Computed values

formula & symmetry & theory & remark & result \\
\hline
P21/c Pd7Se2(100) on Pm-3m NdCd(111) & - & r2SCAN+rVV10 & - & interfacial work of separation 3.74 J/m2; shortest nearest-neighbour distance across the interface 2.70 Å; contact potential difference Φ(Pd$_7$Se$_2$) − Φ(NdCd) 2.43 eV \\
film of TlSe(110) (I4/mcm) on HfSiO$_4$(100) (I4$_1$/amd) & - & r2SCAN+rVV10 & - & interfacial work of separation 0.361 J/m2; shortest nearest-neighbour distance across the interface 2.71 Å; interfacial dipole energy -0.0990 eV \\
P63/mmc TaS2(0001) on P63/mmc MoTe2(0001) & - & r2SCAN+rVV10 with HSE06 band edges & this method failed a lab check: a barrier's change between two metals on one substrate & n-type Schottky barrier 0.937 eV; p-type Schottky barrier 0.272 eV \\
Cmcm CaTi2O4(001) on I4/mcm CuAl2(110), fit 3 & - & r2SCAN+rVV10 & - & interfacial work of separation 1.51 J/m2; shortest nearest-neighbour distance across the interface 1.90 Å; contact potential difference Φ(CaTi$_2$O$_4$) − Φ(CuAl$_2$) -1.90 eV \\
film of NbAs$_2$(20$\bar{1}$) (C2/m) on Al(100) (Fm$\bar{3}$m) & - & r2SCAN+rVV10 & - & interfacial work of separation 1.86 J/m2; shortest nearest-neighbour distance across the interface 2.41 Å; contact potential difference Φ(NbAs$_2$) − Φ(Al) 0.692 eV \\
Mo1 N2 Zn1 & P6$_3$mc & r2SCAN & - & bulk modulus K 256 GPa \\
Ta$_2$N(10$\bar{1}$0) (P$\bar{3}$1m) contact on MgCN$_2$(01$\bar{1}$2) (R$\bar{3}$m) & - & r2SCAN+rVV10 with HSE06 band edges & this method failed a lab check: a barrier's change between two metals on one substrate & n-type Schottky barrier 2.01 eV; p-type Schottky barrier 3.02 eV \\
BiOCl(001) (P4/nmm)/SrBi$_2$Ta$_2$O$_9$(100) (Cmc2$_1$) stack & - & r2SCAN+rVV10 with HSE06 band edges & - & barrier height for holes going from BiOCl to SrBi$_2$Ta$_2$O$_9$ -0.267 eV; barrier height for electrons going from SrBi$_2$Ta$_2$O$_9$ to BiOCl -0.640 eV \\
film of ZrAl$_3$(001) (I4/mmm) on LaSb(100) (Fm$\bar{3}$m) & - & r2SCAN+rVV10 & - & interfacial work of separation 1.41 J/m2; shortest nearest-neighbour distance across the interface 2.85 Å; contact potential difference Φ(ZrAl$_3$) − Φ(LaSb) 0.453 eV \\
Pm-3m ZrRu(110) on R-3m KErS2(10-14), fit 2 & - & r2SCAN+rVV10 with HSE06 band edges & this method failed a lab check: a barrier's change between two metals on one substrate; 4f levels left out & n-type Schottky barrier 0.166 eV; p-type Schottky barrier 3.03 eV \\
film of HfS$_2$(0001) (P$\bar{3}$m1) on MoTe$_2$(0001) (P6$_3$/mmc) & - & r2SCAN+rVV10 & - & interfacial work of separation 0.352 J/m2; shortest nearest-neighbour distance across the interface 3.76 Å; interfacial dipole energy 0.542 eV \\
film of Co(0001) (P6$_3$/mmc) on BaF$_2$(111) (Fm$\bar{3}$m) & - & r2SCAN+rVV10 & this method failed a lab check: work of separation & interfacial work of separation 0.657 J/m2 \\